Crystal	Space group	Case	Method	Remark	BSE absorption cross-section at the first O K-edge peak [Mb]
Sr3DyRhO6	No. 167	-	the Bethe-Salpeter equation for an X-ray absorption spectrum (on r2SCAN's bands)	-	1.70
trirutile ZnTa2O6	-	-	the Bethe-Salpeter equation for an X-ray absorption spectrum (on r2SCAN's bands)	at one of O's 2 sites	1.94
SrZr(BO3)2	No. 148	-	the Bethe-Salpeter equation for an X-ray absorption spectrum (on r2SCAN's bands)	-	1.13
Sr14Nb6O29	No. 1	-	the Bethe-Salpeter equation for an X-ray absorption spectrum (on r2SCAN's bands)	-	1.39
zavaritskite (BiOF)	P4/nmm	-	the Bethe-Salpeter equation for an X-ray absorption spectrum (on r2SCAN's bands)	-	3.43
olivine-type LiMgPO4	-	-	the Bethe-Salpeter equation for an X-ray absorption spectrum (on r2SCAN's bands)	at one of O's 3 sites	2.58
SrSeO4	I41/a	-	the Bethe-Salpeter equation for an X-ray absorption spectrum (on r2SCAN's bands)	-	3.06
KDy(CO3)2	No. 15	-	the Bethe-Salpeter equation for an X-ray absorption spectrum (on r2SCAN's bands)	at one of O's 3 sites	1.48
ZrSnO4	No. 13	-	the Bethe-Salpeter equation for an X-ray absorption spectrum (on r2SCAN's bands)	at one of O's 2 sites	2.09
YAB (YAl3(BO3)4)	R32	element: O, site: O2	the Bethe-Salpeter equation for an X-ray absorption spectrum (on r2SCAN's bands)	at one of O's 3 sites	1.43
Ho2O2(SO4)	No. 15	-	the Bethe-Salpeter equation for an X-ray absorption spectrum (on r2SCAN's bands)	at one of O's 3 sites	2.64
Ba8In8O19	No. 8	-	the Bethe-Salpeter equation for an X-ray absorption spectrum (on r2SCAN's bands)	at one of O's 11 sites	1.53
monazite-type BiPO4	No. 14	-	the Bethe-Salpeter equation for an X-ray absorption spectrum (on r2SCAN's bands)	at one of O's 4 sites	1.82